Computed values

We ran r2SCAN on the (130) facet of monoclinic RuP$_4$ (ruthenium phosphide) in C2/c, #15 and found that its ionization potential (IP) is 5.2 eV.
When monoclinic CH$_2$O$_2$F$_2$·HF in P2$_1$, #4 is calculated with HSE06, the calculated electronic band gap is 9.3 eV.
We ran r2SCAN on tetragonal intermetallic FePt$_2$Zn in P4/mmm, #123 and found that its density is 15.12 g/cm^3, its cohesive energy of the solid is 4.86 eV per atom and its density of states at the Fermi energy is 0.392 per eV per atom.
We ran r2SCAN on SnGe2O6 in Pbcn and found that its κ$_{ph}$,a (300 K, r2SCAN BTE) is 17.08 W/m·K, its lattice thermal conductivity along the b axis at room temperature (BTE, r2SCAN) is 14.17 W/m·K, its c-axis κ$_{lat}$ at room temperature from first-principles Boltzmann transport (r²SCAN) is 17.28 W/m·K, its Λ$_{50}$ at room temperature (phonon BTE, r2SCAN) is 109.3 nm, its Tr(κ$_L$)/3 of the isotopically pure material at room temperature (BTE, r2SCAN functional) is 16.66 W/m·K and its 4-phonon to total scattering rate ratio for heat-carrying modes (phonon BTE, r2SCAN, 300 K) is 1.9 %.
When tetragonal intermetallic HfPd$_2$Ag$_3$ in P4/mmm, #123 is calculated with r2SCAN, the magnetic moment per atom is 0.0 μB/atom.
We ran r2SCAN on the (001) facet of tetragonal V$_4$CrC$_4$ (vanadium chromium carbide) in I4/m, #87 and found that its surface energy σ is 1.9 J/m2.
We ran Boltzmann equation in r2SCAN+U on rhombohedral NiMnO$_2$ (nickel manganese oxide) in R$\bar{3}$m, #166 (temperature: 300) and found that its mean relative phonon linewidth at room temperature (BTE, r2SCAN+U) is 2.36 % and its κ$_C$/(κ$_P$ + κ$_C$) at room temperature (r2SCAN+U phonon BTE) is 1.63 %.
When the (10$\bar{1}$0) facet of hexagonal In$_3$O$_3$(BO$_3$) in P6$_3$/m, #176 is calculated with r2SCAN, the ionization potential (IP) is 6.8 eV.
We ran r2SCAN on the (110) facet of orthorhombic TlAgZn$_2$As$_2$Se$_6$ in I222, #23 (remark: may be polar) and found that its surface energy σ is 0.4 J/m2.
We ran r2SCAN+rVV10 on orthorhombic CsIn$_2$Sb$_2$ (cesium indium antimonide) in Immm, #71 and found that its cell volume per atom is 37 A^3/atom.
We ran r2SCAN on cubic Zr$_3$Ni$_2$AlN (zirconium nickel aluminum nitride) in Fd$\bar{3}$m, #227 and found that its density is 6.88 g/cm^3, its energy above the convex hull of competing phases is 5 meV atom⁻¹, its cohesive energy of the solid is 5.94 eV per atom and its density of states at the Fermi energy is 0.67 per eV per atom.
When tetragonal Be$_2$Si$_8$C$_9$ in P$\bar{4}$m2, #115 is calculated with HSE06, the calculated direct gap E$_g$^dir is 1.17 eV.